Li<sub>2</sub>MgFeF<sub>7</sub> (space group Ima2, orthorhombic) by PBE+U => lattice parameter a 10.59 angstrom, unit-cell edge length b 6.816 angstrom, c-axis lattice parameter 7.506 angstrom